Computed values

Task: estimate the r²SCAN result for Sn5Si (P63/mcm).
Answer: magnetic moment 0.0 μB per atom

Q: What does r²SCAN give for the (21-30) facet of BiY2Se (P63/mmc, No. 194)?
A: The surface energy is 0.8 J/m².

Q: What does r²SCAN give for cadmium orthosilicate (I4/mmm, No. 139)?
A: The shear modulus is 82.6 GPa and the Young's modulus is 218 GPa.

Task: estimate the G0W0@r²SCAN result for TcV2CaO8 (C2/m, No. 12) (start: r²SCAN).
Answer: band gap by G0W0 from r2SCAN 2.69 eV, least direct gap within one spin by G0W0 from r2SCAN 2.72 eV, splitting of the conduction edge between the spins by G0W0 from r2SCAN 0.00 eV and splitting of the valence edge between the spins by G0W0 from r2SCAN 0.00 eV